Calculated properties

Calculations on a 2D sheet of Co3ZnBr8 with DFT-LDA (remark: doubtful: it includes the strain energy of another functional's geometry) yield an E_mix (reference: CoBr2 and ZnBr2 sheets of the same type) of -1.661 meV atom⁻¹.
Calculations on a 2D sheet of CoZn3Br8 with r2SCAN meta-GGA (remark: doubtful: the cell and its end members may not have kept one structure) yield an E_mix (reference: CoBr2 and ZnBr2 sheets of the same type) of 0.220 meV atom⁻¹.